When a free-standing (101) film of 6 cation layers cut from tetragonal (P42/nmc) Hf0.5Zr0.5O2 (indexed on a 3.6 × 3.6 × 5.2 Å cell, Hf and Zr in alternate planes, bare, doped with 1 Be for Hf and 1 O vacancy per 45 Å² cell, dopants in the outermost cation layer) is calculated with one-shot HSE06 on r2SCAN+rVV10 orbitals and geometries (remark: not checked against measurements; the doped film is only metastable), the solution energy per Be, taking up wurtzite BeO and giving off monoclinic HfO<sub>2</sub> is 0.756 eV per Be. We ran r2SCAN on r2SCAN+rVV10 geometries on a free-standing (001) slab of monoclinic (P21/c) HfO<sub>2</sub> with 6 cation layers (2×1 cell, bare, doped with 1 Be for Hf and 1 O vacancy per 53 Å² cell, dopants in the outermost cation layer) (remark: not checked against measurements) and found that its solution energy per Be, taking up wurtzite BeO and giving off monoclinic HfO<sub>2</sub> is 0.491 eV per Be and its change in the vacuum level difference across the slab relative to the undoped slab (surface closer to the dopants minus surface farther away) is -0.20 eV.